O-vacancy defect near the interface of an amorphous HfO$_{2}$ film on amorphous Al$_{2}$O$_{3}$, 1.9 Å into the amorphous HfO2 from interface 1, at a site bonded to 3 Hf by HSE06 (remark: one site in one model; a metastable level; the glass itself may hold the carrier; the defect moves or rebonds away from this site; a lower structure may be missing; this method missed its lab check) => +2/+1 trap level above the valence band edge of amorphous HfO$_{2}$ 5.55 eV, CTL (+2/+1) depth below the a-HfO$_{2}$ CBM 0.00 eV, +2/+1 trap level above the valence band edge of amorphous Al$_{2}$O$_{3}$ 5.71 eV, CTL (+2/+1) depth below the a-Al$_{2}$O$_{3}$ CBM -0.28 eV
O-deficient site (V_O) with added N close to the a-HfO$_{2}$/a-SiO$_{2}$ interface, 1.5 Å into the amorphous SiO2 from interface 1 by r2SCAN (remark: one site in one model; a metastable level in HSE06; the same calculation in HSE06 missed its lab check) => +1/0 trap level above the valence band edge of amorphous HfO$_{2}$ 1.07 eV, 0/-1 trap level above the valence band edge of amorphous HfO$_{2}$ 0.92 eV